compound  functional  remark  result
amorphous Sn59In41 oxide  r2SCAN with HSE06's shift  a learned potential made the glass  computed optical band gap E<sub>g</sub> from the Tauc plot 2.15 eV; n(633 nm) 2.092
amorphous Ge20S40Se40  r2SCAN with HSE06's shift  a learned potential made the glass; this method failed a lab check: Tauc gap, between like materials  computed optical band gap E<sub>g</sub> from the Tauc plot 2.14 eV
amorphous Si<sub>0.7</sub>B<sub>0.3</sub>O<sub>1.37</sub>N<sub>0.32</sub>  r2SCAN with HSE06's shift  a learned potential made the glass  computed optical band gap E<sub>g</sub> from the Tauc plot 5.54 eV; n(633 nm) 1.524
amorphous Hf82Si18 oxide  r2SCAN+rVV10  a learned potential made the glass  mass density (ρ) 8.185 g/cm^3; elastic modulus (E) 132 GPa; mean cation coordination number 5.86; average bond distance 2.041 Å; formation energy -3.58 eV/atom
amorphous Sb22Ge17Si16Te45  r2SCAN meta-GGA  a learned potential made the glass  static dielectric constant ε<sub>0</sub> 22.3
amorphous HfO<sub>2</sub>-Al<sub>2</sub>O<sub>3</sub>-ZrO<sub>2</sub> (molar ratio 63:23.5:13.6)  r2SCAN meta-GGA  a learned potential made the glass  static dielectric constant ε<sub>0</sub> 15.6
amorphous In<sub>2</sub>O<sub>3</sub>-SiO<sub>2</sub> (36.1 mol% SiO<sub>2</sub>, balance In<sub>2</sub>O<sub>3</sub>)  r2SCAN with HSE06's shift  a learned potential made the glass  n(633 nm) 1.982
amorphous Sn<sub>0.53</sub>In<sub>0.36</sub>Zn<sub>0.11</sub>O<sub>1.71</sub>  r2SCAN meta-GGA  a learned potential made the glass  static dielectric constant ε<sub>0</sub> 14.1
amorphous ZrO<sub>2</sub>-SiO<sub>2</sub>-La<sub>2</sub>O<sub>3</sub>-HfO<sub>2</sub> (molar ratio 36:31.5:12.4:20.2)  r2SCAN+rVV10  a learned potential made the glass  mass density (ρ) 5.571 g/cm^3; elastic modulus (E) 103 GPa; mean cation coordination number 5.86; average bond distance 2.137 Å; formation energy -3.51 eV/atom
amorphous Se<sub>54</sub>Ge<sub>22</sub>Ga<sub>12</sub>Sb<sub>12</sub>  r2SCAN+rVV10  a learned potential made the glass  mass density (ρ) 4.860 g/cm^3; elastic modulus (E) 26.9 GPa; average atomic coordination 2.94; average bond distance 2.511 Å; formation energy -0.273 eV/atom
amorphous Si69Mg19Ta12 oxynitride with 20% N  HSE06 hybrid DFT  a learned potential made the glass  computed band gap E<sub>g</sub> including band-tail states 4.26 eV
amorphous Si<sub>0.56</sub>Mg<sub>0.2</sub>Y<sub>0.16</sub>Ti<sub>0.08</sub>O<sub>1.32</sub>N<sub>0.27</sub>  a learned potential  -  mass density (ρ) 3.158 g/cm^3; atom density 77.49 atoms/nm³; mean cation coordination number 4.652